Computed values

reaction Al(Me-amd)* → Al* + Me-amd* on Ir(111), Me-amd: N,N'-dimethylacetamidinate by optB88-vdW//rev-vdW-DF2 (remark: this method puts whole depositions too far uphill) => reaction energy at infinite separation of the adsorbed species 0.51 eV